Compound, Space group, Theory, Remark, Result, experimental value
CeFe3B2, "Cmmm, orthorhombic", DFT (r2SCAN), -, states at the Fermi level per eV per atom of its element (Ce 5d) 0.34; states at the Fermi level per eV per atom of its element (Ce 4f) 1.03; states at the Fermi level per eV per atom of its element (Fe 3d) 0.59; states at the Fermi level per eV per atom of its element (B 2p) 0.12, -
LiSrIrF6, P312, DFT (r2SCAN), -, volume 14.1 Å³ per atom, -
ordered MgGa0.8Al0.2, "P4/mmm, tetragonal", DFT (r2SCAN), -, "electrons per atom (filled shells, Ga 4s) 1.5; band centre from the Fermi level (filled shells, Ga 4s) -6.07 eV; electrons per atom (filled shells, Ga 4p) 2.8; band centre from the Fermi level (filled shells, Ga 4p) -3.15 eV; electrons per atom (filled shells, Al 3p) 2.8; band centre from the Fermi level (filled shells, Al 3p) -3.09 eV", -
Ca2PdIn, "R3m, rhombohedral", r²SCAN+rVV10, -, mean Bader basin volume (Ca) 16.6 Å³; mean Bader basin volume (Pd) 34.2 Å³; mean Bader basin volume (In) 36.2 Å³, -
Y2RhAl4Ge2, "I4/mmm, tetragonal", DFT (r2SCAN), -, wavelength (dip in reflectance) 600 nm; reflectance (dip in reflectance) 42 %, -
Ba6Rh2IBr3, "C2/m, monoclinic", r²SCAN+rVV10, -, states at the Fermi level per eV per atom of its element (Ba 5d) 0.79; states at the Fermi level per eV per atom of its element (Rh 4d) 0.14; states at the Fermi level per eV per atom of its element (I 5p) 0.035; states at the Fermi level per eV per atom of its element (Br 4p) 0.066, -
HfVInC, "P-6m2, hexagonal", DFT (r2SCAN), -, states at Fermi level with spin-orbit coupling 0.33 per eV per atom, -
Sc4Mg3Co, P4/mmm, DFT (r2SCAN), -, formation energy -0.12 eV per atom, -
Ca2NiCuN, "P4/mmm, tetragonal", DFT (r2SCAN), -, colour CIELAB (L*) 75; colour CIELAB (a*) 2; colour CIELAB (b*) 0.00; colour CIELAB (C*) 2, -
PrCuSb2, "P4/nmm, tetragonal", DFT (r2SCAN), -, colour CIELAB (L*) 74; colour CIELAB (a*) 2; colour CIELAB (b*) 1; colour CIELAB (C*) 2, -
BiScBr6, C2, r²SCAN+rVV10, -, energy above hull 3 meV/atom; cohesive energy 3.34 eV/atom; density 4.64 g/cm³; formation energy with spin-orbit coupling -1.332 eV/atom, -
SeS, P212121, r²SCAN+rVV10, -, shear modulus 8.1 GPa; Young's modulus 20.0 GPa; Poisson ratio 0.24; density 3.52 g/cm³; hydrostatic bulk modulus 12.6 GPa; universal anisotropy index 0.54, SeS (phase not stated): density 3.056 g/cm³ (273 K)
SrIrPtAl2, "P4/nmm, tetragonal", DFT (r2SCAN), -, volume 19.3 Å³ per atom, -
RaPb2Br6, P-31m, r²SCAN shifted to the HSE06 gap + SOC, -, refractive index at 589 nm (across c) 2.11; refractive index at 589 nm (along c) 2.09, -
niobium oxide trifluoride, "Cmcm, orthorhombic", r²SCAN+rVV10, -, hole mass (along c) 0.57 m_e; hole mass (along b) 2.8 m_e, -
chromic arsenate, "Pnma, orthorhombic", r²SCAN+U, -, hole mass (along c) 2.8 m_e; hole mass (along b) 7.1 m_e; hole mass (along a) 7.2 m_e, -
ZrW2O8, C2/m, r²SCAN+rVV10, -, mean Bader charge (Zr) 2.79 e; mean Bader charge (W) 3.04 e; mean Bader charge (O) -1.11 e, -
C12H12CuN10O6, P-1, r²SCAN+rVV10, -, electron mass (at 2° from c) 24 m_e, -
CaTiSe3, "P6_3/mmc, hexagonal", r²SCAN+rVV10, -, field gradient Vzz (Ca) 0.97 ×10²¹ V/m²; field gradient's asymmetry (Ca) 0.00; quadrupole coupling size (Ca) 0.958 MHz; highest NQR line (Ca) 0.205 MHz; field gradient Vzz (Ti) -2.97 ×10²¹ V/m²; field gradient's asymmetry (Ti) 0.00, -
Cu2HgSiS4, "Pmn2_1, orthorhombic", DFT (r2SCAN), -, r2SCAN gap without the coupling 0.74 eV, -
NaNdO2, I41/amd, r²SCAN shifted to the HSE06 gap, 4f levels left out, onset of direct absorption at 1 per μm 5.12 eV; theoretical onset above band gap 0.19 eV; onset of direct absorption at 10 per μm 5.97 eV; direct absorption at 589 nm 0.00 per μm; efficiency of an ideal solar cell 0.5 μm thick by direct absorption 0.0 %, -
Ba3In2TeO9, P-3m1, r²SCAN shifted to the HSE06 gap, -, refractive index at 589 nm (across c) 2.06; refractive index at 589 nm (along c) 2.10, -
SrCu2Ga, "R-3m, rhombohedral", DFT (r2SCAN), -, resistivity times mean free path along worst axis 47.3 ×10⁻¹⁶ Ω m², -
Cs2PuBr5Cl, "Cm, monoclinic", r²SCAN+U, -, mean Bader basin volume (Cs) 40.5 Å³; mean Bader basin volume (Pu) 18.7 Å³; mean Bader basin volume (Br) 40.9 Å³; mean Bader basin volume (Cl) 36.2 Å³, -